{"compound": "As1 In8 P3 Sb4", "space_group": "P3m1, no. 156", "method": "PBE", "E_form [eV atom⁻¹]": -0.12}